DFT results

According to r2SCAN, YMgSi₂ (Pnma) has a wavelength of the reflectance dip of 500 nm and a reflectivity at the dip of 47 %. At the r2SCAN+rVV10 level, CaLa₃Y₃Se₈ (R3̄m) shows a wavelength of the reflectance dip of 510 nm and a reflectivity at the dip of 9 %. At the r2SCAN level, Zr3Ru2Ir (P4/mmm) shows a wavelength of the reflectance dip of 510 nm and a reflectivity at the dip of 45 %. At the r2SCAN level, Ti₆Sb₂P (P6̄2m) shows a wavelength of the reflectance dip of 410 nm and a reflectivity at the dip of 44 %. According to r2SCAN, Pd₄Al₃ (R3̄) has a wavelength of the reflectance dip of 390 nm and a reflectivity at the dip of 26 %. According to r2SCAN, PdRuO₄ (Cmmm) has a wavelength of the reflectance dip of 670 nm and a reflectivity at the dip of 38 %. At the r2SCAN level, Ti₂V₂Rh (I4/mmm) shows a wavelength of the reflectance dip of 400 nm and a reflectivity at the dip of 50 %. At the r2SCAN level, HfPdAs (I4/mmm) shows a wavelength of the reflectance dip of 660 nm and a reflectivity at the dip of 46 %.